According to r2SCAN, La3Ni2B14 (space group I4/mmm, no. 139) has a volume per atom of 11 A^3/atom.